DFT results

compound, symmetry, system, functional, remark, step formation energy per length (extrapolated to an isolated step from terraces 4.4 to 13.1 Å wide) [meV/Å]
Rh, Fm-3m, "[1-12] step on the (110) surface, no reconstruction, monolayer-high", LDA on rescaled PBEsol geometries, the same calculation in r2SCAN+rVV10 missed its lab check; not converged with the slab's thickness or the k-mesh, 63.7